Computed values

bare monoclinic HfO2(-111), surface O atom (bonded to 2 Hf, and to Co of the adsorbate; level with the adsorbate-free surface's top heavy atom) beside the adsorbed product of the step CCTBA → CO* + C11H10Co2O5* (CCTBA dissociates at its Co-C bond), coverage 0.76 per nm² / r²SCAN on r²SCAN+rVV10 geometries (remark: the product may have lower forms) / ground-state partial charge on O from Bader analysis -1.23 e / net Bader charge of the core-ionized oxygen atom, core-hole charge included -0.77 e
hydroxylated monoclinic ZrO2(001), with 7.5 bridging OH per nm², after replacing 7.5 OH per nm² by F, 1.07 nm² cell / r²SCAN+rVV10 (remark: from a provisional projection) / mean F-Zr ICOHP for added F bonded to 2 Zr -3.63 eV / ⟨ICOBI⟩(F–Zr), added F, CN_Zr = 2 0.39
vacancy-compensated Ga-doped Hf0.25Zr0.75O2 (monoclinic, P21/c) with 6.25% Ga on cation sites and 1.56% vacancies on O sites, stress-free, Zr23Hf7Ga2O63 SQS supercell, one configuration / DFT (PBEsol) (remark: not checked against measurements) / energy difference from the polar Pca2_1 phase, E − E(Pca2_1) -48.7 meV per formula unit
low-density amorphous InGaZnO4 (5.53 g/cm³), O atom (of a hydroxyl; neighbours In at 2.18 Å (which has 5 O), In at 2.30 Å (5 O), In at 2.35 Å (6 O); H at 0.977 Å; 0.98 Å from the defect) at interstitial H (charge +1; as a hydroxyl; nearest metals In at 2.6 Å, In at 2.6 Å, In at 2.7 Å, Ga at 2.8 Å and Ga at 2.8 Å), broadened by 1 eV, energy scale aligned to the experimental peak of ZnO / r²SCAN with half a core hole (remark: not checked against measurements; a learned potential made the glass; includes a lasting rearrangement of the glass) / O K-edge XAS peak cross-section (1st of 3 peaks) 0.92 Mb / oxygen K-edge photoabsorption cross section at peak 2 of 3 1.59 Mb / O K-edge absorption cross section at the 3rd of 3 peaks 0.46 Mb
initially bare TiN(100), then modified (added O: 8.4 per nm²), recoil ejection of O from the surface, kick along the outward normal to the O atom, which has 2 O-Ti bonds to the surface and is outermost, 0.71 nm² cell at 0 K / r²SCAN molecular dynamics (remark: not checked against measurements; from the kinematics of one elastic head-on hit from behind, so not a sputtering threshold) / E_min for He ions to deliver the threshold recoil 16.4 eV / E_min for Ne ions to deliver the threshold recoil 10.6 eV / E_min for Ar ions to deliver the threshold recoil 12.8 eV / E_min for Kr ions to deliver the threshold recoil 19.4 eV / E_min for Xe ions to deliver the threshold recoil 27.0 eV / minimum incident electron energy to transfer the threshold recoil energy 71.4 keV
a-HfO2/a-In3GaZn2O8 stack, Hf atom (bonded to 6 O at 2.04 to 2.20 Å; 2.4 Å from the defect's centre; 1.3 Å into the amorphous HfO2 from the interface) at an O vacancy (charge 0; 0.7 Å into the amorphous In3GaZn2O8 from the interface) in a stack / hybrid DFT (HSE06) (remark: one small model of the interface) / ground-state intrinsic atomic orbital charge q_IAO of Hf 1.47 e
amorphous In-Ga-Zn-O (In:Ga:Zn = 2:1:3), O atom (neighbours Zn at 1.99 Å (which has 4 O), Zn at 2.00 Å (4 O), In at 2.33 Å (6 O), In at 2.42 Å (6 O), In at 2.58 Å (6 O); 2.69 Å from the defect) at an O vacancy holding one H (charge -1; as H on metal; the missing O was bonded to 1 In and 3 Zn; nearest metals Zn at 2.0 Å, Zn at 2.2 Å, In at 2.2 Å, Zn at 2.4 Å and Zn at 3.2 Å) / LAK ΔSCF on r²SCAN geometries (remark: not checked against measurements; a learned potential made the glass; it may ionize in a larger cell; metals trap two of the electrons, and in HSE06 such forms are almost never as stable as charge +1; without the cell's charged background, about 0.2 eV higher per unit of positive charge) / O 1s core-level binding energy shift relative to the O average in the defect-free film -0.35 eV
Ta(110) (clean surface), ordered monolayer of the thiol C11H25NS (R-SH → RS* + ½ H2, R = 11-aminoundecyl), packing density 3.72 molecules/nm², 2 per supercell / rev-vdW-DF2 (remark: this kind of calculation missed its lab check; such tilts were far too large) / average tail tilt angle from the surface normal 48.5 deg
β-Si3N4(0001) with respective NH2 and NH surface densities of 6.0 and 6.0 nm⁻², reaction N-Zr(C5H5)(NH2)(NMe2)* + NH3 → N-Zr(C5H5)(NH2)2* + HNMe2 (co-reactant's ligand exchange; following N-H* + ZrCp(NMe2)3 → N-Zr(C5H5)(NMe2)2* + HNMe2 and then N-Zr(C5H5)(NMe2)2* + NH3 → N-Zr(C5H5)(NH2)(NMe2)* + HNMe2; the grafted Zr is bonded to one NH of the surface), slab area 1.50 nm² per cell / HSE06-D3(BJ)//r²SCAN+rVV10 (remark: r2SCAN+rVV10 missed its lab check on barriers) / activation energy from the adsorbed state 1.03 eV / ΔE‡ relative to separated reactants 0.63 eV / E_a,rev (from adsorbed products) 0.41 eV
rutile germanium dioxide, substitutional Hg impurity at the Ge site, μ_tot(q = 0) = 2 μB, μ_tot(q = -1) = 1 μB / HISS / mass-weighted atomic displacement between the relaxed 0 and -1 charge states 1.10 amu^½ Å / maximum atomic displacement between charge states 0 and -1 0.11 Å
amorphous Ga-Zn-O with Ga:Zn = 1:1, O atom (bonded to 2 Ga and 1 Zn at 1.82 to 2.00 Å), pristine, quenched model 7 / HSE06 on r²SCAN geometries (remark: such values missed their lab check; a learned potential made the glass; the sign means little, as η is near 1) / C_Q(¹⁷O) -4.59 MHz
am-Al2O3 with 7.2 F per nm² of surface, ligand transfer F* + SiCl(CH3)3 → Cl* + SiF(CH3)3, which hands Cl to a top Al atom (originally bonded to 2 O and 2 F), 1.11 nm^2 surface supercell / r²SCAN+rVV10 (remark: this method missed its lab check on barriers; one patch of a glass that a learned potential made; the barrier may be largely the molecule's release from another site; the surface is metastable, as it has a lower form) / activation energy from the adsorbed state 0.95 eV / energy of the transition state relative to the isolated reactants 0.11 eV / E_a,rev (from the adsorbed products) 0.71 eV
rutile tin dioxide in P4_2/mnm, No. 136, substitutional vanadium impurity at the Sn site, μ_tot(q = +1) = 0 μB, μ_tot(q = 0) = 1 μB / HISS / mass-weighted atomic displacement between the relaxed +1 and 0 charge states 3.22 amu^½ Å / maximum atomic displacement between charge states +1 and 0 0.16 Å
oxygen vacancy near the SiO2/Si(001) interface, 0.1 Å into the Si from interface 1, total charge 0, reaction: Si-Si + HCl → Si-Cl + H-Si / RPBE (remark: one path at one site in one model; not checked against measurements) / E_a (forward) 1.17 eV / reverse barrier 0.53 eV / reaction energy ΔE_r (E_FS − E_IS) 0.64 eV
Mn on the Sc site at the coincidence interface between Al3Sc(111) and Ti-terminated TiN(111), solute replacing Sc, d = 3.6 Å from the interface plane, solute density 1/0.87 nm⁻², coincidence cell 1:4, twist 0°, ε(TiN) = -3.4%, -3.4% / DFT (r2SCAN) (remark: not checked against measurements; an idealized interface, with no sites tried inside the TiN) / energy change on moving the solute from a substitutional site in bulk Al3Sc to the segregation site 0.04 eV
bixbyite-phase Y2O3 (111) surface after fluorination (3.1 × 10¹⁴ bridging F atoms/cm²), Si atom (in C3H9Si; bonded to 3 C, and to O of the surface) of reacted SiMe3Cl (split into C3H9Si (on O) and Cl (on Y)), adsorbate coverage of 0.52 per nm² / r²SCAN+rVV10 (remark: other products may be lower) / minimum Si–C bond length 1.85 Å / max. Si-C bond distance 1.87 Å / distance from adsorbate Si to the bonded surface O atom 1.67 Å / height above the topmost non-hydrogen atom of the adsorbate-free surface 1.5 Å